compound & symmetry & functional & computed smallest direct gap [eV] \\
\hline
lead scandium tantalate & No. 25 & GW (G₀W₀@r2SCAN) & 3.605 \\